Calculated properties

Compound  Space group  Method  Result
In₂Ga₃Bi  C2/m, no. 12  DFT (r2SCAN)  partial DOS of In 5s states at EF per eV and In atom 0.13; partial DOS of In 5p states at EF per eV and In atom 0.26; partial DOS of Ga 4s states at EF per eV and Ga atom 0.054; partial DOS of Ga 4p states at EF per eV and Ga atom 0.27; partial DOS of Bi 6s states at EF per eV and Bi atom 0.037; partial DOS of Bi 6p states at EF per eV and Bi atom 0.43
YMn₄B  P6/mmm, no. 191  DFT (r2SCAN)  partial DOS of Y 4d states at EF per eV and Y atom 0.60; partial DOS of Mn 3d states at EF per eV and Mn atom 0.90; partial DOS of B 2p states at EF per eV and B atom 0.19
hcp In  P63/mmc  DFT (r2SCAN)  partial DOS of In 5s states at EF per eV and In atom 0.12; partial DOS of In 5p states at EF per eV and In atom 0.31
Ir₂Ga₁₃  P-1, no. 2  DFT (r2SCAN)  partial DOS of Ir 5d states at EF per eV and Ir atom 0.25; partial DOS of Ga 4s states at EF per eV and Ga atom 0.060; partial DOS of Ga 4p states at EF per eV and Ga atom 0.15